Computed values

DFT (LDA) predicts that AlGa2HfZn3 (space group No. 12) (remark: doubtful: it includes the strain energy of another functional's geometry) has a formation energy referenced to the R-3m phases of HfZn3Ga3 and HfZn3Al3 of -2.814 meV atom⁻¹.